Calculations on Sn₂CuAs₃ in Cc, No. 9 (+1.5% [100]/[010] shear strain) with r2SCAN meta-GGA yield a strain energy per atom of 0.635 meV/atom and a shearing stress of 0.528 GPa. With r2SCAN meta-GGA, we obtain for In5Ga3P4As4 in Cm (+1% biaxial strain in the (010) plane) a strain energy per atom of 2.118 meV/atom and an average in-plane normal stress (+ tensile, − compressive) of 1.399 GPa. With EAM (force field), we obtain for Ni₅Fe in P4/mmm, No. 123 ((001) in-plane biaxial strain of +3%) a strain energy per atom of 10.74 meV/atom and an average in-plane normal stress (+ tensile, − compressive) of 4.784 GPa. Calculations on A15 IrTi₃ (+2.25% strain along [110], no Poisson relaxation) with DFT (PBEsol) yield a strain energy per atom of 4.183 meV/atom and a stress along the uniaxial loading direction (positive for tension) of 4.063 GPa. With SevenNet-0 (machine-learned potential), we obtain for FeMn₂As in F-43m, No. 216 (uniaxial strain ∥ [111]: -0.5%) a strain energy per atom of 0.119 meV/atom and a stress along the uniaxial loading direction (positive for tension) of -0.660 GPa. Calculations on AlMn₂B₂ MAB phase ((100) in-plane biaxial strain of +1.2%) with SevenNet-0 (machine-learned potential) yield a strain energy per atom of 1.479 meV/atom and an average in-plane normal stress (+ tensile, − compressive) of 2.084 GPa. With DFT (PBEsol), we obtain for L12 Pd₃Ti in Pm-3m, No. 221 ((111) in-plane biaxial strain of -2.4%) a strain energy per atom of 24.42 meV/atom and an average in-plane normal stress (+ tensile, − compressive) of -11.79 GPa. Calculations on Ag₄TiMg in Cmmm, No. 65 (+1.5% strain along [100], no Poisson relaxation) with MACE-MPA-0 (machine-learned potential) yield a strain energy per atom of 2.117 meV/atom and a stress along the uniaxial loading direction (positive for tension) of 2.496 GPa. Calculations on SnZrHf₄N₈ in Amm2, No. 38 (uniaxial strain ∥ [010]: +1.2%) with DFT (PBEsol) yield a strain energy per atom of 2.697 meV/atom and a stress along the uniaxial loading direction (positive for tension) of 6.200 GPa. Calculations on NiCo₂NbSi₅ in P3m1, No. 156 (uniaxial strain ∥ [1-100]: +0.5%) with GFN1-xTB (tight binding) yield a strain energy per atom of 0.090 meV/atom and a stress along the uniaxial loading direction (positive for tension) of 0.517 GPa. Calculations on Ir₆Y₂B in Fm-3m, No. 225 ((001) in-plane biaxial strain of -2%) with PET-MAD-S 1.6 (machine-learned potential) yield a strain energy per atom of 16.03 meV/atom and an average in-plane normal stress (+ tensile, − compressive) of -8.691 GPa. Calculations on YCr2Si2 in I4/mmm (-1% biaxial strain in the (001) plane) with PET-OMat-S (machine-learned potential) yield a strain energy per atom of 1.099 meV/atom and an average in-plane normal stress (+ tensile, − compressive) of -1.111 GPa. With r²SCAN+rVV10, we obtain for ordered Cd₀.₂₅Hg₀.₇₅Te in I-42m, No. 121 ((100) in-plane biaxial strain of -2%) a strain energy per atom of 3.225 meV/atom and an average in-plane normal stress (+ tensile, − compressive) of -0.766 GPa. With HISS, we obtain for Au₄CoRu₄ in I4/mmm, No. 139 ((100) in-plane biaxial strain of -2.4%) (remark: doubtful) a strain energy per atom of 11.84 meV/atom and an average in-plane normal stress (+ tensile, − compressive) of -5.151 GPa. Calculations on an atomically thin sheet of ReOsO₆ (+0.8% in-plane biaxial strain) with DFT (PBEsol) (remark: doubtful: two programs disagree under PBEsol) yield a strain energy per atom of 2.186 meV/atom. With Stillinger-Weber (force field), we obtain for ZnHg₂CdTe₄ in I-4, No. 82 ((001) in-plane biaxial strain of +0.8%) a strain energy per atom of 0.730 meV/atom and an average in-plane normal stress (+ tensile, − compressive) of 0.451 GPa. With MACE-MPA-0 (machine-learned potential), we obtain for SnV₃O₈ in P2, No. 3 ((100) in-plane biaxial strain of +1.5%) a strain energy per atom of 3.633 meV/atom and an average in-plane normal stress (+ tensile, − compressive) of 3.580 GPa. With r²SCAN+D3(BJ), we obtain for CuAu-ordered InCuS₂ ((001) in-plane biaxial strain of +0.8%) a strain energy per atom of 0.543 meV/atom and an average in-plane normal stress (+ tensile, − compressive) of 0.616 GPa. With N12, we obtain for Sn₂Pb₂SeS₃ in Cmmm, No. 65 (+1% strain along [001], no Poisson relaxation) a strain energy per atom of 0.543 meV/atom and a stress along the uniaxial loading direction (positive for tension) of 0.907 GPa. Calculations on Al₁₂Ru₃Fe in Amm2, No. 38 ((001) in-plane biaxial strain of -2.25%) with DFT (PBEsol) yield a strain energy per atom of 13.03 meV/atom and an average in-plane normal stress (+ tensile, − compressive) of -5.661 GPa. With CHGNet 0.3.0 (machine-learned potential), we obtain for Ta₄N₅ in I4/m, No. 87 (uniaxial strain ∥ [100]: -3%) a strain energy per atom of 4.413 meV/atom and a stress along the uniaxial loading direction (positive for tension) of -4.202 GPa. With DFT (PBEsol), we obtain for Ga₂In₃As₃Sb₂ in Imm2, No. 44 (+3% strain along [010], no Poisson relaxation) a strain energy per atom of 7.165 meV/atom and a stress along the uniaxial loading direction (positive for tension) of 2.681 GPa. Calculations on M'-YTaO4 in P2/c (+1.2% shear strain between [100] and [010]) with DFT (PBEsol) yield a strain energy per atom of 0.397 meV/atom and a shearing stress of 0.876 GPa. With r2SCAN meta-GGA, we obtain for Na₆AsPS₈ in Pm, No. 6 (uniaxial strain ∥ [001]: +2%) a strain energy per atom of 0.664 meV/atom and a stress along the uniaxial loading direction (positive for tension) of 0.364 GPa.